GaSb (gallium antimonide), barium at the gallium position by DD-RSH-CAM (remark: an unsure finite-size correction; not converged with the cell's size; spin-orbit coupling matters here, and is left out; a charge may not be stable; this method missed its lab check) => transition level ε(+1/0) measured from the VBM 0.19 eV, transition level ε(+1/0) measured down from the CBM 0.82 eV, transition level ε(0/-1) measured from the VBM 0.31 eV, transition level ε(0/-1) measured down from the CBM 0.70 eV
GaN (gallium nitride), arsenic at the nitrogen position complexed with interstitial nitrogen, net spin 1 μB at charge 0 and 0 μB at charge -1 by HISS (remark: the pair isn't bound at some charges; this method missed its lab check) => transition level ε(0/-1) measured from the VBM 3.21 eV, transition level ε(0/-1) measured down from the CBM 0.85 eV
α-Al2O3 (R-3c), Hg on Al's site, net spin 1 μB at charge 0 and 0 μB at charge -1 by DD-r2SCAN => transition level ε(0/-1) measured from the VBM 2.65 eV, transition level ε(0/-1) measured down from the CBM 7.50 eV
cubic SrTiO3 (Pm-3m), Pd on Sr's site by hybrid DFT (HSE06) (remark: less sure for a partly filled d or f shell; the host's gap is unsure) => transition level ε(0/-1) measured from the VBM 2.73 eV, transition level ε(0/-1) measured down from the CBM 0.60 eV, transition level ε(-1/-2) measured from the VBM 2.98 eV, transition level ε(-1/-2) measured down from the CBM 0.35 eV
HfZrO4 (HZO) (P-1), silicon at the oxygen position, an ordered alloy, on the 2i site with 1 Hf + 2 Zr + 1 O neighbours at a mean 2.20 Å by DD-RSH-CAM (remark: the carriers may be the host's own; a charge may not be stable) => transition level ε(-2/-3) measured from the VBM 6.03 eV, transition level ε(-2/-3) measured down from the CBM 0.50 eV
rutile GeO2 (P42/mnm), Tc on Ge's site, in its lowest form at each charge by DD-r2SCAN (remark: not checked against measurements) => transition level ε(+2/+1) measured from the VBM 0.84 eV, pressure coefficient of the (+2/+1) transition level relative to the valence band maximum -2 meV/GPa, pressure coefficient of the depth of the (+2/+1) charge transition level below the conduction band edge 54 meV/GPa
4H-SiC (P63mc), N on C's site next to Ti on Si's site, in its lowest form at each charge by DFT (r2SCAN) (remark: not checked against measurements) => transition level ε(+1/0) measured from the VBM 1.96 eV, pressure coefficient of the (+1/0) transition level relative to the valence band maximum 10 meV/GPa, pressure coefficient of the depth of the (+1/0) charge transition level below the conduction band edge -7 meV/GPa
C-type scandium oxide, beryllium at the scandium position, on the 24d site with 6 O neighbours at a mean 2.12 Å by r2SCAN with HSE06 band edges (remark: a charge may not be stable; the host's gap may be too narrow; the carriers probably lie mostly on the host's atoms; this method missed its lab check) => transition level ε(+3/+2) measured from the VBM 0.64 eV, transition level ε(+3/+2) measured down from the CBM 5.05 eV, transition level ε(+2/+1) measured from the VBM 0.84 eV, transition level ε(+2/+1) measured down from the CBM 4.86 eV
cubic indium oxide, magnesium at the indium position complexed with magnesium at the indium position, in its lowest form at each charge by hybrid DFT (HSE06) (remark: the pair may not be bound; its two charges lie on unlike sites or axes; not checked against measurements) => transition level ε(0/-2) measured from the VBM 1.66 eV, pressure coefficient of the (0/-2) transition level relative to the valence band maximum 3 meV/GPa, pressure coefficient of the depth of the (0/-2) charge transition level below the conduction band edge 34 meV/GPa
amorphous TiSi2O6 with one added Ir atom, mean over cells' lowest sites by DFT (r2SCAN) (remark: not checked against measurements; a learned potential made the glass) => transition level ε(+3/+2) measured from the VBM 0.79 eV, transition level ε(+2/+1) measured from the VBM 1.45 eV, transition level ε(+1/0) measured from the VBM 2.24 eV, transition level ε(0/-1) measured from the VBM 3.01 eV
free-standing puckered GeS ML with Se at one S site by r2SCAN+rVV10 (remark: an unsure charge correction; such values missed their lab check) => transition level ε(0/-2) measured from the VBM 2.50 eV, transition level ε(0/-2) measured down from the CBM -0.52 eV, vacuum-aligned ε(0/-2) -2.84 eV
GaAs (gallium arsenide), silicon at the arsenic position complexed with an arsenic-site vacancy, net spin 1 μB at charge +1 and 0 μB at charge 0 by DFT (r2SCAN) (remark: one charge is never the lowest (negative U); one charge would lose its carrier to a band; this method missed its lab check) => transition level ε(+1/0) measured from the VBM -0.09 eV, transition level ε(+1/0) measured down from the CBM 1.05 eV
cubic diamond (carbon), boron on a lattice site complexed with a lattice vacancy, net spin 2 μB at charge -1 and 1 μB at charge -2 by HISS (remark: the pair isn't bound at some charges; this method missed its lab check) => transition level ε(-1/-2) measured from the VBM 4.87 eV, transition level ε(-1/-2) measured down from the CBM 1.15 eV
α-quartz SiO2 (P3221), P on Si's site next to interstitial H, net spin 1 μB at charge -1 and 0 μB at charge -2, in a metastable form at charge -1 by HISS (remark: one charge is never the lowest (negative U); the pair isn't bound at some charges; this method missed its lab check) => transition level ε(-1/-2) measured from the VBM 5.65 eV, transition level ε(-1/-2) measured down from the CBM 3.33 eV
zircon-type ZrSiO4, phosphorus at the silicon position, net spin 0 μB at charge +1 and 1 μB at charge 0 by DFT (r2SCAN) (remark: one charge is never the lowest (negative U); this method missed its lab check) => transition level ε(+1/0) measured from the VBM 5.07 eV, transition level ε(+1/0) measured down from the CBM 0.17 eV
hafnon (hafnium silicate), nitrogen at the oxygen position by hybrid DFT (HSE06) (remark: an unsure finite-size correction; the carriers may be the host's own; a charge may not be stable; the host's gap may be too narrow; not checked against measurements) => transition level ε(+5/+4) measured from the VBM 0.34 eV, transition level ε(+5/+4) measured down from the CBM 6.90 eV
A-lanthanum oxide, scandium at the lanthanum position, net spin 0 μB at charge 0 and 1 μB at charge -1 by hybrid DFT (HSE06) (remark: the host itself traps this carrier about as well) => transition level ε(0/-1) measured from the VBM 4.88 eV, transition level ε(0/-1) measured down from the CBM 0.36 eV
AlN (aluminum nitride), carbon at the nitrogen position complexed with calcium at the aluminum position, in its lowest form at each charge by DD-r2SCAN (remark: the pair may not be bound; not checked against measurements) => transition level ε(-1/-2) measured from the VBM 3.92 eV, pressure coefficient of the (-1/-2) transition level relative to the valence band maximum 8 meV/GPa, pressure coefficient of the depth of the (-1/-2) charge transition level below the conduction band edge 36 meV/GPa
Si (silicon), tin on a lattice site complexed with tellurium on a lattice site, in its lowest form at each charge by DFT (r2SCAN) => transition level ε(+1/0) measured from the VBM 0.70 eV, pressure coefficient of the (+1/0) transition level relative to the valence band maximum -13 meV/GPa, pressure coefficient of the depth of the (+1/0) charge transition level below the conduction band edge -5 meV/GPa
rhombohedral barium titanate (R3m), potassium at the barium position by DD-RSH-CAM (remark: this method missed its lab check) => transition level ε(+1/-1) measured from the VBM 1.36 eV, transition level ε(+1/-1) measured down from the CBM 3.83 eV
InAl3As4 (P-43m), Cr on In's site, an ordered alloy by hybrid DFT (HSE06) (remark: less sure for a partly filled d or f shell; this method missed its lab check) => transition level ε(+1/0) measured from the VBM 0.21 eV, transition level ε(+1/0) measured down from the CBM 1.94 eV, transition level ε(0/-1) measured from the VBM 0.94 eV, transition level ε(0/-1) measured down from the CBM 1.21 eV
beta-gallium oxide, carbon at the oxygen position complexed with an oxygen-site vacancy, on the O site with 4 Ga neighbours at a mean 2.01 Å and the O site with 3 Ga neighbours at a mean 1.87 Å, net spin 0 μB at charge +2 and 1 μB at charge +1, in a metastable form at charge +1 by hybrid DFT (HSE06) (remark: one charge is never the lowest (negative U)) => transition level ε(+2/+1) measured from the VBM 3.46 eV, transition level ε(+2/+1) measured down from the CBM 0.75 eV
ScAl7N8 (Cm), palladium at an interstitial site, an ordered alloy by r2SCAN with HSE06 band edges (remark: a lower state may be missing; less sure for a partly filled d or f shell; an unsure finite-size correction; a charge may not be stable; the host's gap may be too narrow) => transition level ε(+3/+2) measured from the VBM 0.58 eV, transition level ε(+3/+2) measured down from the CBM 4.76 eV
amorphous Al2O3 with one added Ti atom, mean over cells' lowest sites by PBEsol on r2SCAN geometries (remark: not checked against measurements; a learned potential made the glass) => transition level ε(+4/+3) measured from the VBM 1.31 eV, transition level ε(+3/+2) measured from the VBM 2.69 eV